Computed values

Calculations on the (0001) facet of RuIr₂Co₂ (space group R3̄m, rhombohedral) (10.5 Å thin film) with r²SCAN+rVV10 (remark: doubtful: it includes the strain energy of another functional's geometry) yield a surface energy of 2.24 J/m².
With PBEsol, we obtain for the (100) facet of Fe₁₃Si₂ (space group C2/m, monoclinic) (11.3 Å thin film) a surface energy of 2.84 J/m².
With HSE06, we obtain for the (0001) facet of CrPt₃ (space group P6₃/mmc, hexagonal) (11.2 Å thin film) (remark: doubtful: it includes the strain energy of another functional's geometry) a surface energy of 1.63 J/m².
Calculations on the (101) facet of HfTi₂Zn₃ (space group P4/mmm, tetragonal) (12.0 Å thin film) with MS-B86bl (remark: doubtful: it includes the strain energy of another functional's geometry) yield a surface energy of 2.04 J/m².
With r²SCAN+SOC, we obtain for the (100) facet of CaPt₂AlSi (space group P4/nmm, tetragonal) (8.3 Å thin film) (remark: doubtful: it includes the strain energy of another functional's geometry) a surface energy of 1.20 J/m².
Calculations on the (11-20) surface of NiCu2Al (space group R3m) (7.9 Å film) with EAM (force field) yield a surface energy of 1.56 J/m².
With PET-OMat-S (machine-learned potential), we obtain for the (100) surface of K2RuCl4Br2 (space group I4/mmm) (10.4 Å film) a surface energy of 0.06 J/m².
With PBEsol+SOC, we obtain for the (001) facet of CoNiSi (space group Pnma, orthorhombic) (3.5 Å thin film) a surface energy of 2.47 J/m².
With r²SCAN, we obtain for the (100) facet of La₄Sn₂O (space group I4/mmm, tetragonal) (12.1 Å thin film) a surface energy of 0.89 J/m².
Calculations on the (311) surface of CaF2 (space group Fm-3m) (6.5 Å film) with r²SCAN+D4 yield a surface energy of 1.09 J/m². In experiments on CaF2 (fluorite, Fm-3m), the surface energy is 0.45 J/m² (controlled cleavage).
With r²SCAN, we obtain for the (100) facet of La₂PdO₂ (space group I4/mmm, tetragonal) (3.9 Å thin film) a surface energy of 0.76 J/m².
Calculations on the (110) facet of InGa₂AlO₆ (space group C2/c, monoclinic) (13.0 Å thin film) with r²SCAN yield a surface energy of 1.13 J/m².
With WC, we obtain for the (010) facet of Ba₄TeI₄ (space group C2/m, monoclinic) (9.7 Å thin film) (remark: doubtful: it includes the strain energy of another functional's geometry) a surface energy of 0.39 J/m².
Calculations on the (11-20) surface of CsSrBr3 (space group R-3) (8.1 Å film) with BLYP (remark: doubtful: it includes the strain energy of another functional's geometry) yield a surface energy of 0.13 J/m².
With PBEsol, we obtain for the (010) facet of SrYAgSTe₂ (space group Cmcm, orthorhombic) (7.1 Å thin film) a surface energy of 0.56 J/m².
Calculations on the (100) facet of Sr₃SiCl₂ (space group Immm, orthorhombic) (12.2 Å thin film) with HISS (remark: doubtful: it includes the strain energy of another functional's geometry) yield a surface energy of 0.42 J/m².
Calculations on the (110) facet of Ti₄PdS₈ (space group I4̄m2, tetragonal) (9.9 Å thin film) with LDA (remark: doubtful: it includes the strain energy of another functional's geometry) yield a surface energy of 0.49 J/m².
Calculations on the (110) surface of TaNbMo2 (space group P4/mmm) (9.0 Å film) with rMS-RPBEl (remark: doubtful: it includes the strain energy of another functional's geometry) yield a surface energy of 2.75 J/m².
With r²SCAN, we obtain for the (100) facet of Sr₂Cu₂ZnO₂Se₂ (space group I4/mmm, tetragonal) (4.0 Å thin film) a surface energy of 0.82 J/m².
With MEAM (force field), we obtain for the (001) facet of FeCo₄Ni₇ (space group P1̄, triclinic) (12.0 Å thin film) a surface energy of 1.70 J/m².
With LDA, we obtain for the (010) surface of Cs4RuO4 (space group C2/m) (13.2 Å film) (remark: doubtful: it includes the strain energy of another functional's geometry) a surface energy of 0.53 J/m².
With HSE06, we obtain for the (112̄0) facet of KMnSbI₆ (space group P312, trigonal) (15.1 Å thin film) a surface energy of 0.08 J/m².
Calculations on the (101) surface of Zr4ZnSb (space group P4/mcc) (4.3 Å film) with PET-MAD-S 1.6 (machine-learned potential) yield a surface energy of 1.43 J/m².
With PET-OMAD-S (machine-learned potential), we obtain for the (101̄0) facet of TiCu₃Al₂ (space group P6₃/mmc, hexagonal) (7.1 Å thin film) a surface energy of 1.91 J/m².
With HISS, we obtain for the (101) facet of Y₂Sc₄Sn₃O₂ (space group I4/mmm, tetragonal) (12.8 Å thin film) (remark: doubtful: it includes the strain energy of another functional's geometry) a surface energy of 1.16 J/m².
With BEEF-vdW, we obtain for the (100) facet of Sc₃Mo₄ (space group I4/mmm, tetragonal) (4.8 Å thin film) (remark: doubtful: it includes the strain energy of another functional's geometry) a surface energy of 2.10 J/m².
Calculations on the (101) facet of Nb₈Ru (space group I4/mmm, tetragonal) (12.3 Å thin film) with HSE06 (remark: doubtful: it includes the strain energy of another functional's geometry) yield a surface energy of 2.66 J/m².
With HISS, we obtain for the (010) facet of Mg₂La₃Au₃Sn (space group Amm2, orthorhombic) (13.1 Å thin film) (remark: doubtful: it includes the strain energy of another functional's geometry) a surface energy of 1.16 J/m².
With HSEsol, we obtain for the (100) facet of Mg₆AgAl (space group I4/mmm, tetragonal) (11.2 Å thin film) (remark: doubtful: it includes the strain energy of another functional's geometry) a surface energy of 0.83 J/m².
Calculations on the (110) facet of ordered W₀.₁Mo₀.₉ (space group P4/mmm, tetragonal) (4.4 Å thin film) with HSE12 (remark: doubtful: it includes the strain energy of another functional's geometry) yield a surface energy of 3.25 J/m².
With HSE06, we obtain for the (100) surface of IrCo2Pt (space group P4/nmm) (5.6 Å film) (remark: doubtful: it includes the strain energy of another functional's geometry) a surface energy of 1.98 J/m².
With PET-OMAD-S (machine-learned potential), we obtain for the (110) surface of Mg2YAu (space group Cmcm) (12.1 Å film) a surface energy of 1.11 J/m².